Computed values

Compound & Space group & Theory & Result \\
\hline
Rh2AgGa2 & P4/mbm, #127 & HSE06 & density of states within about 0.2 eV of the Fermi level 0.298 states/eV per atom \\
Be2Hf & P6/mmm, #191 & MS0 & density of states within about 0.2 eV of the Fermi level 0.520 states/eV per atom; mean Fermi velocity 5.024 10⁵ m/s \\